Simulation summary

crystal, symmetry, system, functional, remark, result
Ru(0001) (clean surface), -, "reaction CHO2* + H2 → HCOOH + H* at a full inhibitor layer of HCOOH (bound by HCOOH → CHO2* + ½ H2; 7.6 per nm²), 1.57 nm² surface unit cell, gas-phase pressure of 10 Pa", transition-state theory on r2SCAN+rVV10, this method missed its lab check on layers' densities and losses, "log₁₀ of the net reaction rate per surface site (s⁻¹) at 150 °C, side reactions ignored -5.3; log₁₀ of the net reaction rate per surface site (s⁻¹) at 250 °C, side reactions ignored -3.3; log₁₀ of the net reaction rate per surface site (s⁻¹) at 350 °C, side reactions ignored -2.3; log₁₀ of the net reaction rate per surface site (s⁻¹) at 450 °C, side reactions ignored -1.6"
reaction MoO2(acac)2* → MoO(acac)2* + O* on Mo(321), -, acac: acetylacetonate, harmonic transition-state theory on optB88-vdW//rev-vdW-DF2, "the same calculation in rev-vdW-DF2 missed its lab check on barriers; the barrier may be far too high, as the path may not begin at the reactant's lowest pose", "log10 of the forward rate constant in s⁻¹ at 200 °C -1.5; log10 of the forward rate constant in s⁻¹ at 300 °C 1.0; log10 of the forward rate constant in s⁻¹ at 400 °C 2.8; log10 of the reverse rate constant in s⁻¹ at 300 °C, per site at unit coverages -12.5; log10 of the fraction of gas-phase collisions with the surface that lead to reaction at 300 °C 0.0"
Si3N4 on GaN(1-100), -, model's 78 Ga atoms bonded to four N in the GaN in a stack, PBEsol on HSE06 geometries, atoms' shifts narrowly missed their lab check; one small model of the interface, "mean initial-state Ga 2p binding energy shift relative to the average in the GaN interior 0.05 eV; minimum Ga 2p binding-energy shift in the initial-state approximation, referenced to the mean line inside the GaN -0.28 eV; max. initial-state Ga 2p CLS (vs. GaN-interior average) 0.47 eV"
C at the Ir(111)/β-Si₃N₄(0001) coincidence interface, -, "area per solute 1.60 nm², supercell with 25:3 surface cells, rotation angle 30°, in-plane strains in Si₃N₄ of 3.2% and 3.2%", r²SCAN, "this method missed its lab check; an idealized interface, with no sites tried inside the Si3N4", "solute-induced change in the work of separation per solute atom in the Rice-Wang model, solute on the Ir side after fracture (negative = embrittling) 0.38 eV; solute-induced change in work of separation, with the solute on the Ir side after fracture 0.04 J/m2"
coplanar N_Te–V_Te defect pair in 2D 2H-MoTe₂ (free-standing monolayer), -, -, rev-vdW-DF2, such values missed their lab check, (−/2−) level relative to the valence band maximum 1.70 eV; (−/2−) level's depth below the conduction band minimum -0.59 eV; absolute (-1/-2) transition level (vacuum level = 0) -3.38 eV
Cu6 cluster adsorbed on clean TiN(100), -, no reaction with the surface, r2SCAN+rVV10, this method missed its lab check; the flat form isn't level, energy of the heaped or upright form less the flat-lying form -0.56 eV
gas-phase abstraction Ru(Me-amd)2(CO)2 + H → Ru(CH3NC(CH2)NCH3)(Me-amd)(CO)2 + H2, -, "Me-amd: N,N'-dimethylacetamidinate", ωB97X-D3(BJ), -, entropy of reaction at 298 K and 1 bar 9.4 J/(mol K); change in zero-point energy on reaction -9.1 kJ mol⁻¹
"bare W(110) versus methylated amorphous SiO2 (a model of SiOCH), with 2.8 Si-CH3 and 1.4 OH per nm²", -, "initial uptake of tetrakis(dimethylamido)hafnium after the inhibitor 3-hexyne (100 Pa; a layer with a one-molecule gap in each cell wherever it stays), precursor at 10 Pa", transition-state theory on optB88-vdW//r2SCAN+rVV10 (no better than guessing on published processes), "r2SCAN+rVV10 missed its lab check on sticking probabilities; first steps on ideal surfaces, not a film's selectivity; one patch of a glass that a learned potential made; the slab may have a lower form; this approach missed its lab check on selectivity; uptake on SiOCH may be too high; uptake on W(110) is rough", "lg of the substrate-to-substrate uptake rate ratio, W(110) divided by SiOCH, T = 150 °C -7.8; lg of the substrate-to-substrate uptake rate ratio, W(110) divided by SiOCH, T = 250 °C -8.4; lg of the substrate-to-substrate uptake rate ratio, W(110) divided by SiOCH, T = 350 °C -8.7"
amorphous Si₃N₄ with 4.3×10¹⁴ cm⁻² NH₂ and 4.3×10¹⁴ cm⁻² NH, -, "bis(ethylcyclopentadienyl)ruthenium adsorbed on a full inhibitor layer of 1,2,4-triazole (bound by triazole + NH2* → C2H2N3* + NH3; 3.4 per nm²), less one molecule per cell,, 1.16 nm² supercell", transition-state theory on r2SCAN+rVV10, not checked against measurements; one patch of a glass that a learned potential made; the slab has a lower form; with estimated vibrations, Arrhenius activation energy for molecular desorption (250 °C) 1.01 eV; log10 of the desorption prefactor of the molecularly adsorbed species in s⁻¹ at 250 °C 18.2; log10 of the first-order rate constant for molecular desorption in s⁻¹ at 150 °C 6.2; log10 of the first-order rate constant for molecular desorption in s⁻¹ at 250 °C 8.5; log10 of the first-order rate constant for molecular desorption in s⁻¹ at 350 °C 10.0
Lu-substituted wurtzite AlN (16.7% cation-site substitution), -, "zero external stress, single Al₄₀Lu₈N₄₈ SQS cell, concerted ferroelectric switching via layered hexagonal geometry", LDA, not checked against measurements, "ferroelectric switching barrier 160.4 meV per formula unit; relative energy of the reversed state (initial state = 0, dopants not redistributed) 2.6 meV per formula unit; ½ΔP on switching, c-axis component 122.6 μC/cm²"
α-alumina, R3̄c, "Si substituting for Al complexed with an O vacancy, charge 0, spin 1/2, about C1 symmetry, nucleus: Al with 5 O at 1.85 to 2.00 Å, 3.48 Å from the atom with the most spin", r2SCAN on HSE06 geometries, this charge is never the stable one, ²⁷Al CQ -3.24 MHz; integrated spin magnetization in the atom's Voronoi volume 0.167 electrons
a-HfO₂ with a surface OH coverage of 6.7 per nm², -, "reaction HfCl4 → HfCl3* + Cl* at a full inhibitor layer of HCOOH (bound by HCOOH + OH* → CHO2* + H2O; 6.7 per nm²), less one molecule per cell,, 1.19 nm² surface unit cell, gas-phase pressure of 10 Pa", transition-state theory on r2SCAN+rVV10, "not checked against measurements; from a constrained structure, not a true saddle; one patch of a glass that a learned potential made; other bonds change too; the product can fall back, so it assumes a further step that takes 1 s; with estimated vibrations", "log₁₀ of the net reaction rate per surface site (s⁻¹) at 150 °C, side reactions ignored 2.3; log₁₀ of the net reaction rate per surface site (s⁻¹) at 250 °C, side reactions ignored 2.5; log₁₀ of the net reaction rate per surface site (s⁻¹) at 350 °C, side reactions ignored 0.2"